Simulation summary

O-site N in amorphous In-Zn mixed oxide ([In]:[Zn] = 1:3), O site with initial bond lengths O–Zn 1.96, 1.96, 1.99 Å and O–In 2.18 Å, Fermi level at the CBM, chemical potentials from ½N₂ and ½O₂; DD-PBE0 (remark: a learned potential made the glass; not checked against measurements, and a related check on crystals missed; one site in one model; may include the glass's own relaxation); ΔEf (charge +1) 5.92 eV; ΔEf (charge -1) 4.03 eV
c-boron nitride, Hᵢ, most favourable atomic arrangement for each defect charge; HSE06 (remark: a charge isn't stable at this strain; not checked against measurements); ΔE^f (q = 0, hydrostatic, ΔV/V0 = -1.5%) 194 meV; formation energy relative to the unstrained crystal at -2% biaxial strain in the (001) plane, most stable orientation, defect charge 0 395 meV
the gas-phase reaction COF2 → COF + F; PBE0-D3(BJ); d_reactant(C-F), leaving ligand 1.309 Å; total bond order to the leaving ligand (Wiberg-Mayer analysis) 0.93; relaxed force constant (1/compliance constant) of the scissile bond 638 N/m; net Bader charge on the leaving group in the reactant -0.64 e; electronic dissociation energy with fragments kept at their geometries in the reactant 515 kJ mol⁻¹
InGaZnO₄ in the amorphous phase, Ga atom (bonded to 4 O; 3.11 Å from the defect) at interstitial H (charge +1; as a hydroxyl; nearest metals In at 2.6 Å, Ga at 2.7 Å, Zn at 2.7 Å, Zn at 2.8 Å and Ga at 3.0 Å); LAK on r2SCAN geometries (remark: such values missed their lab check; a learned potential made the glass); C_Q(⁷¹Ga) -12.1 MHz
bare W(110) versus amorphous Si3N4 with 4.3 NH2 and 4.3 NH per nm², initial uptake of Hf(NO3)4 after the inhibitor acetic acid (100 Pa; a full layer wherever it stays), precursor at 10 Pa; transition-state theory on optB88-vdW//r2SCAN+rVV10 (no better than guessing on published processes) (remark: r2SCAN+rVV10 missed its lab check on sticking probabilities; first steps on ideal surfaces, not a film's selectivity; one patch of a glass that a learned potential made; the slab has a lower form; this approach missed its lab check on selectivity; uptake on Si3N4 is rough; uptake on W(110) is rough); log10 of the relative uptake rate on W(110) versus Si₃N₄ at 150 °C 12.8; log10 of the relative uptake rate on W(110) versus Si₃N₄ at 250 °C 11.7; log10 of the relative uptake rate on W(110) versus Si₃N₄ at 350 °C 10.5
gaseous MoFCl2, name: dichlorofluoromolybdenum; ωB97M-V without VV10//ωB97X-D3(BJ); net dipole moment 0.08 D
CH₄(ads) → CH₃(ads) + H(ads) on HfSi(210) (Si termination, b < c < a setting); harmonic transition-state theory on rev-vdW-DF2 (remark: this method missed its lab check on barriers); log10 of the forward rate constant in s⁻¹ at 200 °C 2.1; log10 of the forward rate constant in s⁻¹ at 300 °C 3.9; log10 of the forward rate constant in s⁻¹ at 400 °C 5.1; log10 of the site-normalized backward rate constant in s⁻¹ at unit coverages, 300 °C 9.2; log10 of the probability of reaction per surface impingement from the gas at 300 °C -8.0
amorphous SiN:H network in which H makes up 20% of the atoms (Si₄₄N₆₂H₂₆ cell), reaction Si-H + HBr → Si-Br + H2 of one molecule with one Si-H bond, local environment of one 1.48 Å bond selected for low product-state energy: target Si linked to 1 H and 3 N, outgoing H to 1 Si; PBE0-D3(BJ) on r2SCAN+rVV10 geometries (remark: the same calculation in r2SCAN+rVV10 missed its lab check on reaction energies; the glass is a bond-switching model); energy change on reaction (starting from the free gas and the empty glass, by-product lost to the gas phase, negative if energetically favoured) -1.22 eV
adsorbed CH₂CHC on Ni(111); rev-vdW-DF2; net Bader charge of the adsorbate -0.49 e; adsorbate-induced work function change, one adsorbate per 0.85 nm² -0.47 eV; highest harmonic wavenumber of the adsorbate 3045 cm^-1
free-standing (011) slab of polar orthorhombic (Pca21) ZrO₂ with 8 cation layers, polar axis [001], HF-covered surfaces (1 HF/38 Å² each); PBEsol on r2SCAN+rVV10 geometries (remark: not checked against measurements; includes the effect of the field from its faces' net charge; it may have no barrier to the lower form; rough, as the bare film leaves this phase; only metastable); average adsorption energy E_ads per HF molecule, referenced to the clean slab (negative if favourable) -1.396 eV
adsorbed N(CH₃)₃ on Rh(111); optB88-vdW//rev-vdW-DF2 (remark: the same calculation in rev-vdW-DF2 missed its lab check); adsorption energy ΔE_ads (exothermic negative) -1.40 eV; formation energy referenced to gas-phase CH₄, NH₃ and H₂ 1.21 eV
monoclinic HfO2 in P21/c, interstitial Ru, charge +1, spin 1/2, about Ci symmetry, nucleus: Hf with 7 O at 2.04 to 2.24 Å, 7.03 Å from the atom with the most spin, mean of 2 alike; DD-PBE0 on HSE06 geometries; Voronoi spin population of the atom 0.000 electrons
amorphous SiO₂ with 4.1 OH per 100 Å² of surface, reaction O-H* + MoOCl4 → O-MoOCl3* + HCl at a full inhibitor layer of bis(dimethylamino)dimethylsilane (bound by SiMe2(NMe2)2 + H* → SiC4H12N* + C2H7N; 2.1 per nm²), less one molecule per cell,, 1.45 nm² surface unit cell; r2SCAN+rVV10 (remark: not checked against measurements; one patch of a glass that a learned potential made; the reference layer relaxed to a lower form; the slab has a lower form); transition-state energy referenced to the reactants at infinite separation 0.14 eV; transition-state energy difference between the inhibited and uninhibited surfaces (inhibited − uninhibited, each at its best site) 0.58 eV; reaction energy before product desorption, relative to the separated reactants -0.39 eV; reaction energy between isolated reactants and isolated products 0.02 eV
single Na atom on freestanding 1T-ZrS₂ monolayer with two S vacancies at nearest sites on opposite faces; RPBE on r2SCAN+rVV10 geometries (remark: not checked against measurements; the empty opening is metastable); trans-sheet penetration energy barrier measured from the as-landed position 2.02 eV
an interstitial O2 molecule in amorphous In-Ga-Zn oxide (In:Ga:Zn = 1:1:2), at a site beside a void where it rests at charge 0 as a triplet O2 molecule, with O bonded to no metal, and O bonded to no metal, Fermi level at the conduction band minimum, against O2 gas; r2SCAN (remark: a learned potential made the glass; not checked against measurements, and a related check on crystals missed; without dispersion; one site in one model; includes a lasting rearrangement of the glass); ΔEf (charge -2) -0.71 eV
polar orthorhombic (Pca21) ZrO2 with Sr on 3.12% of the cation sites and compensating vacancies on 1.56% of the O sites, (001) film at -1% biaxial strain, one quasi-random Zr31SrO63 cell, single domain, axis 1 the long one and 3 along the polarization as counted from fluorite; PBEsol (remark: not checked against measurements); second-order elastic constant C11 380 GPa; second-order elastic constant C22 355 GPa; second-order elastic constant C33 362 GPa; second-order elastic constant C23 127 GPa; second-order elastic constant C13 123 GPa; second-order elastic constant C12 162 GPa